{"formula": "pristine NiAl (110) facet", "case": "surface Ni atom (bonded to 6 Al and 3 Ni, and to C of the adsorbate; level with the adsorbate-free surface's top heavy atom; one of 2 alike) beside reacted CF2 (split into CF (on Al and Ni) and F (on Al)), surface coverage 1.08 nm⁻²", "xc": "r2SCAN+rVV10", "remark": "other products may be lower", "shortest bond length Ni-Al [Å]": 2.41, "longest bond length Ni-Al [Å]": 2.62, "shortest bond length Ni-Ni [Å]": 2.69, "longest bond length Ni-Ni [Å]": 2.90, "bond length Ni-C (to the adsorbate) [Å]": 1.90}